crystal & symmetry & theory & remark & formation energy [eV atom⁻¹] \\
\hline
NiIr$_3$Si$_2$ & I$\bar{4}$2d & GGA-PBEsol & - & -0.49 \\
Ta4NbC4 & I4/m & GGA-PBEsol & - & -0.69 \\
Pd$_3$CoSr$_2$Ge$_4$ & P$\bar{4}$m2 & MS-PBEl & doubtful: it includes the strain energy of another functional's geometry & -0.63 \\
Ni$_4$CoW$_3$ & P4/mmm & PET-OMat-S (machine-learned potential) & - & 0.09 \\
TcBa$_2$S$_4$ & I4/mmm & TM & doubtful: it includes the strain energy of another functional's geometry & -1.44 \\
Hf$_3$O$_5$ & C2/c & MACE-MPA-0 (machine-learned potential) & - & -3.28 \\
BiBa$_4$I$_5$ & Immm & GGA-PBEsol & - & -1.77 \\
In$_2$AuNi$_5$ & I4/mmm & GGA-PBEsol & - & -0.06 \\
ZrNb3Os & R3m & GGA-PBEsol & - & -0.17 \\
germanium diphosphide & Pa$\bar{3}$ & SevenNet-0 (machine-learned potential) & - & -0.03 \\
Ga$_3$InPSb$_3$ & P3m1 & rSCAN & doubtful: it includes the strain energy of another functional's geometry & -0.20 \\
CoV$_5$Si$_2$ & P$\bar{4}$m2 & MACE-MPA-0 (machine-learned potential) & - & -0.47 \\
MnFe5Co6 & Cmmm & GGA-PBEsol & doubtful & 0.04 \\
Nb2Mn3Pt & P63/mmc & GGA-PBEsol & - & -0.34 \\
Pd3Cd4 & Immm & MACE-MPA-0 (machine-learned potential) & - & -0.36 \\
TaYCdSrO$_6$ & F$\bar{4}$3m & r²SCAN & - & -2.69 \\
Ca2Ni6SiC & R-3m & GGA-PBEsol & - & -0.34 \\
Ir$_2$PtCoSi$_5$ & P3m1 & PET-OMat-S (machine-learned potential) & - & -0.44 \\
CdHg$_2$Te$_3$ & I4/mmm & HSE & - & -0.17 \\
CoMn$_3$Ta$_2$ & R$\bar{3}$m & LDA & doubtful: it includes the strain energy of another functional's geometry & -0.29 \\
Zr$_3$Ba$_4$Se$_{10}$ & I4/mmm & HSE & - & -1.88 \\
MoSnPtS$_6$ & P3m1 & r2SCAN+rVV10 & - & -0.56 \\
Ta$_2$Nb$_4$As$_3$Bi$_3$ & Cm & WC & doubtful: it includes the strain energy of another functional's geometry & -0.08 \\
BaCoZnAl & R3m & SevenNet-0 (machine-learned potential) & - & -0.15 \\